DFT results

At the GGA-PBE level, SrPbTi2O6 (P4/mmm) (+2.25% biaxial strain in the (001) plane, other dimensions held) shows an electron effective mass of 0.68 mₑ. At the WC level, InScN2 (P3m1, No. 156) shows a calculated Eg (direct) of 0.547 eV. According to GGA-PBEsol, RbCeOSe (Pmm2) has a volume per atom of 30 Å³ per atom. At the DFT-LDA level, ScAlN2 (P3m1) shows an average high-frequency dielectric constant of 5.940.